Crystal & Space group & System & Functional & Remark & Result \\
\hline
BaMgO8S2 & R-3, No. 148 & (10-10) biaxial strain, ε = +2.4% & DFT-r2SCAN & - & E_strain 4.770 meV atom⁻¹; direction-averaged in-plane stress σip (positive for tension) 2.408 GPa \\
Pd5CdSe & P4/mmm & - & PET-MAD-S 1.6 (machine-learned potential) & - & V/N 16.4 Å³/atom \\
Al5Ru3 & Amm2, No. 38 & - & DFT-PBEsol & - & minimum optical phonon frequency ω_min at the Γ point (imaginary modes negative) 106.8 1/cm; e-ph coupling constant 0.827; conduction-electron mean free path at room temperature 2.747 nm \\
NaPt2S3 & R-3m, No. 166 & - & GW (G0W0 from HSE06) & - & calculated smallest direct gap 2.320 eV \\
As2BiO8Sc & Pnc2, No. 30 & - & DFT-PBEsol & - & static dielectric constant ε0 26.5 \\
BaLa3Zn2 & P4mm, No. 99 & - & DFT-PBEsol & doubtful & electronic DOS in a window of about ±0.2 eV centered on the Fermi energy 0.996 states/eV per atom \\
Ce3Na2RbS6 & C2/m, No. 12 & - & DFT-PBEsol & - & ρ_calc 4.011 g/cc; average nearest-neighbor distance ⟨dNN⟩ 2.851 Å; lattice constant a 7.142 Å; b-axis lattice constant 12.36 Å; unit-cell edge length c 7.378 Å; ∠(a, c) of the conventional cell 108.9 deg \\
diarsenic triselenide (As2Se3) & P-3m1, No. 164 & (0001) biaxial strain, ε = +0.8% & optB86b-vdW & - & E_strain 1.029 meV atom⁻¹; direction-averaged in-plane stress σip (positive for tension) 0.909 GPa \\
CuRbS & I4/mmm, No. 139 & I4/mmm symmetry prior to optimization & PET-OMAD-S+D3(BJ) (machine-learned potential) & - & V/N 29.0 Å³/atom \\
NbW & Fd-3m & -1% uniaxial strain along [001] & DFT-PBEsol & - & calculated E_gap 0.00 eV \\
Hf3S6SeTaTe & Cm, No. 8 & - & r²SCAN+D3(BJ) & - & ΔHf -1.54 eV per atom \\
As4BeGeSiZn & I-4, No. 82 & - & HSE12 & - & calculated smallest direct gap 2.036 eV \\